DFT results

An O(N) center in Ga4NAs2Sb (I-4) (1 in 4) was studied in PBEsol, where its computed occupied-unoccupied gap equals 0.000 eV.

Within PET-MAD-S 1.6 (machine-learned potential), a Hf(Ti)[0] center in Hf2Ti2CN3 (P4/mmm) (32-atom cell, from the pure elements) is found to have a defect formation energy of -0.1 eV.

The (010) facet of PtSn2 (P21/c) (9.9 Å film) was studied in PBEsol, where its work function Φ equals 4.3 eV.

The (010) surface of Ga3AlBAs5 (Cm) (7.7 Å film) was studied in r2SCAN, where its VBM depth below vacuum equals 5.3 eV.

Within PBEsol, Pd substituting for Ag in CoAg (P-3m1) (1 in 18) is found to have an a-axis lattice constant of 2.687 Å, a c of 8.727 Å, an average distance from the dopant site to its 12 nearest neighbors of 2.742 Å and a relative change in volume per atom of -0.487 %.

Within PBEsol+SOC, a V(Ga)[0] center (site 1 of 6) in Ga6N4PAs (P3m1) (36-atom cell) (remark: doubtful: the moment doesn't fit the electron count, so bands are partly filled on this k-mesh) is found to have a M_tot per cell of 1.762 Bohr magnetons, a highest spin moment of any atom of 0.328 Bohr magnetons and a maximum magnitude of the site-projected orbital moment of 0.000 Bohr magnetons.

Within HSE06, Ta substituting for V in Ca2VN3 (Cmc21) (1 in 6) is found to have an a-axis lattice constant of 11.02 Å, a b of 6.431 Å, a c of 5.146 Å, an average distance from the dopant site to its 4 nearest neighbors of 1.932 Å and a relative change in volume per atom of 1.446 %.

Within mTASK, a V(P)[0] center in cobalt phosphosulphide (Pmn21) (24-atom cell) is found to have a computed occupied-unoccupied gap of 0.000 eV.

The (001) facet of Ag2Al (C2/c) (6.9 Å film) was studied in PBEsol, where its work function Φ equals 4.7 eV.

Within HSE06, Cd2Zn6Se5STe2 (Cm) is found to have a crystal density of 5.281 g/cm3, an average distance from each atom to its closest neighbor of 2.495 Å, an a-axis lattice constant of 14.42 Å, a b of 8.318 Å, a c of 8.347 Å and a β (conventional cell) of 125.3 degrees.

Within HSE06, the (110) facet of LiVSi2O6 (C2/c) (12.5 Å film) is found to have a CBM depth below vacuum of 3.7 eV.

Within HSE06, the (110) facet of Sn2GeSi (I-42d) (8.6 Å film, hydrogen-capped) is found to have a CBM depth below vacuum of 3.3 eV.